DFT results

Q: What does LDA give for SrAl4 (I4/mmm) (+1.6% biaxial strain in the (100) plane, other dimensions held)?
A: The frequency of the lowest Γ-point optical mode (negative values denote imaginary frequencies) is 54.85 cm^-1.

Q: What does r2SCAN give for 2H-Si0.5Ge0.5 (-3.6% strain applied along the [0001] axis)?
A: The frequency of the lowest Γ-point optical mode (negative values denote imaginary frequencies) is 65.77 cm^-1.